Calculated properties

formula & space group & case & theory & remark & result \\
\hline
orthorhombic antimony sulfide & - & sodium-on-antimony substitution (Na_Sb), substitutional on Wyckoff letter c (multiplicity 4), sulfur coordination number 6, mean neighbour distance 2.84 Å & r2SCAN+rVV10 & - & shortest Na–S separation, defect charge +2 2.69 Å; distance of the Na atom from the lattice site, charge +2 1.68 Å; shortest Na–S separation, defect charge 0 2.79 Å; distance of the Na atom from the lattice site, charge 0 0.68 Å; shortest Na–S separation, defect charge -2 2.80 Å; distance of the Na atom from the lattice site, charge -2 0.26 Å \\
gas-phase ligand exchange MoO2(acac)2 + SiH3N(CH3)2 → MoO2(N(CH3)2)(acac) + SiH3OC(CH3)(CHC(CH3)(O)) & - & acac: acetylacetonate & PBE0-D3(BJ)//ωB97X-D3(BJ) & not checked against measurements & enthalpy of the singlet transition state for step 1 of 2 relative to the separated reactants at 298 K 78.1 kJ/mol \\
a parallel bilayer of MoSi2N4 sliding from AbBcBbA BcCaCcB to AbBcBbA CaAbAaC stacking & - & under a vertical pressure of 2 GPa, sites lettered from the bottom, anions in capitals & optB86b-vdW & not checked against measurements & line energy of a shear domain wall in the Frenkel-Kontorova model 1.928 eV/nm; tensile domain wall energy (Frenkel-Kontorova model) 3.233 eV/nm; tensile DW width (FK model) 9.62 nm \\
theta-Al2O3 & C2/m & Hf on Al's site next to N on O's site, charge -1, spin 1/2, on the Al site with 6 O at a mean 1.93 Å and the O site with 4 Al at a mean 1.93 Å, about Cs symmetry, nucleus: N with 3 Al at 1.80 to 1.95 Å and 1 Hf at 2.02 Å, part of the defect, 2.02 Å from the atom with the most spin & DD-PBE0 on HSE06 geometries & - & isotropic part of the nitrogen-14 hyperfine tensor 0.53 MHz; dipolar hyperfine coupling T of ¹⁴N (A∥ = A_iso + 2T) 0.27 MHz; e²Qq/h (¹⁴N) -1.43 MHz; net spin within the atom's Voronoi cell 0.000 electrons \\
gaseous NiO(OH) & - & name: hydroxooxonickel & binary-encounter-Bethe (BEB) theory on Hartree-Fock orbitals with an ωB97M-V threshold & not checked against measurements; its ionization threshold is unsure & total ionization cross section at an incident electron energy of 12 eV 0.0398 Å²; total ionization cross section at an incident electron energy of 15 eV 0.379 Å²; total ionization cross section at an incident electron energy of 20 eV 1.35 Å² \\
bixbyite In2O3 & Ia-3 & Al on In's site next to Mg on In's site, charge 0, spin 1/2, on the In site with 6 O at a mean 2.18 Å and the In site with 6 O at a mean 2.19 Å, about C1 symmetry, nucleus: In with 6 O at 2.10 to 2.28 Å, 4.67 Å from the atom with the most spin & hybrid DFT (HSE06) & a lower, rearranged state exists & ¹¹⁵In nuclear quadrupole coupling constant -179 MHz; EFG asymmetry parameter η 0.30; net spin within the atom's Voronoi cell 0.001 electrons; s contribution to the site's PAW-sphere spin magnetisation -0.002 electrons; local p-channel spin population (PAW-sphere projection) 0.001 electrons; d-orbital spin population in the atom's PAW sphere 0.003 electrons \\
hafnium carbide & Fm-3m & aluminum diffusion by exchange with a vacancy, substitutional on the C site, paired with V_C & optB86b-vdW on r2SCAN geometries & not checked against measurements & vacancy–solute binding energy, positive for attraction 0.10 eV \\
amorphous SiO2 with 1.4 free OH per nm² & - & reaction Si* + 2 GaCl3(g) → [2 Ga in Si's place, with 2 Cl adsorbed]* + SiCl4(g) at a top Si atom (originally bonded to 4 O), 1.45 nm^2 surface supercell & HSE06-D3(BJ)//r2SCAN+rVV10 & not checked against measurements; a state may be metastable; another Si also takes a fifth neighbour, which the equation doesn't show; one patch of a glass that a learned potential made; the site is in a strained three-membered ring; the surface is metastable, as it has a lower form & energy change of the conversion reaction -0.40 eV \\